compound	symmetry	case	functional	calculated energy gap [eV]
Ga<sub>2</sub>InP<sub>2</sub>As(010) surface	Imm2	18.0 Å thick layer	DFT (PBEsol)	0.54